Gd-doped monoclinic Hf0.5Zr0.5O2 (P21/c) with Gd on 6.25% of cation sites and charge-compensating vacancies on 1.56% of O sites, epitaxially strained to the (001) plane of the polar phase at +2% biaxial strain, in its own lowest-energy orientation, single Hf15Zr15Gd2O63 SQS
functional: r2SCAN+rVV10
average effective coordination number of O: 3.4
mean bond length of oxygen atoms: 2.137 Å